DFT results

According to r2SCAN+rVV10, a zero-bias junction of w-Ga0.67Sc0.33N(0001) with Ni-terminated NiAl(001) on both sides (8 cation planes thick, ordered alloy with zigzag chains of the rarer cation, CsCl-type NiAl strained to fit the film, abrupt single-domain model, at the interface that the polarization points toward) (remark: not checked against measurements) has an areal density of contacts from the film's N to the electrode's Ni of 2.3 per nm², a shortest length of contacts from the film's N to the electrode's Ni of 2.21 Å, a mean length of contacts from the film's N to the electrode's Ni of 2.21 Å, an areal density of contacts from the film's Ga to the electrode's Ni of 21.1 per nm², a shortest length of contacts from the film's Ga to the electrode's Ni of 2.41 Å and a mean length of contacts from the film's Ga to the electrode's Ni of 2.60 Å.